Calculated properties

formula & symmetry & system & method & remark & result \\
\hline
luzonite Ga₀.₇₅Al₀.₂₅As & #215 & Znᵢ center, ordered structure, atoms exchanged with the bulk elements & HSE & a lower state may be missing; not checked against measurements & formation energy with Fermi level in mid gap 2.28 eV; most stable charge with Fermi level in mid gap 2 e; formation energy with Fermi level at valence band top (charge +2) 0.61 eV \\
Ta3N5 & Cmcm & interstitial K, with the pure elements as reservoirs & rev-vdW-DF2 with HSE06 band edges & a lower state may be missing; not checked against measurements & formation energy with Fermi level in mid gap -0.01 eV; most stable charge with Fermi level in mid gap 1 e \\
rhombohedral Sb2Te3 & R-3m & interstitial Li, with the pure elements as reservoirs & HSE & an unsure finite-size correction; a lower state may be missing; not checked against measurements & formation energy with Fermi level in mid gap -1.08 eV; most stable charge with Fermi level in mid gap 1 e; formation energy with Fermi level at valence band top (charge +1) -1.32 eV \\
ordered Ga₀.₂₅Al₀.₇₅P & #215 & Znᵢ center, ordered structure, atoms exchanged with the bulk elements & rev-vdW-DF2 with HSE06 band edges & a lower state may be missing; not checked against measurements & formation energy with Fermi level in mid gap 2.16 eV; most stable charge with Fermi level in mid gap 2 e \\
sphalerite-type cadmium telluride & - & Cl(Te) center, chemical potentials referenced to the elemental phases & rev-vdW-DF2 with HSE06 band edges & not checked against measurements & formation energy with Fermi level in mid gap -0.72 eV; most stable charge with Fermi level in mid gap 1 e \\
rhombohedral perovskite LAO & - & Auᵢ center, chemical potentials referenced to the elemental phases & rev-vdW-DF2 with HSE06 band edges & a lower state may be missing; not checked against measurements & formation energy with Fermi level in mid gap 9.27 eV; most stable charge with Fermi level in mid gap 1 e \\
ordered GeSe₀.₂₅S₀.₇₅ & #2 & Crᵢ center, ordered structure, atoms exchanged with the bulk elements & HSE & a lower state may be missing; a hybrid suits this metal reservoir poorly; not checked against measurements & formation energy with Fermi level in mid gap 0.77 eV; most stable charge with Fermi level in mid gap 1 e; formation energy with Fermi level at valence band top (charge +3) -0.82 eV; formation energy with Fermi level at valence band top (charge +2) -0.64 eV; formation energy with Fermi level at valence band top (charge +1) -0.04 eV; formation energy with Fermi level at valence band top (charge 0) 1.16 eV \\
tetragonal perovskite BTO & - & Au(Ba) center, chemical potentials referenced to the elemental phases & rev-vdW-DF2 with HSE06 band edges & the perfect host is probably unstable at 0 K; not checked against measurements & formation energy with Fermi level in mid gap 8.29 eV; most stable charge with Fermi level in mid gap -1 e \\